Computed values

When a vacancy–vacancy defect pair (Vac(C)–Vac(C)) in 4H-silicon carbide (4H polytype, charge +1, spin 1/2, on the hexagonal site of C and the quasi-cubic site of C, about Cs symmetry, nucleus: Si with 3 C at 1.87 to 1.91 Å and 1 Si at 2.62 Å, with the most spin, mean of 2 alike) is calculated with r2SCAN on HSE06 geometries, the Voronoi atomic spin population ρ is 0.232 electrons.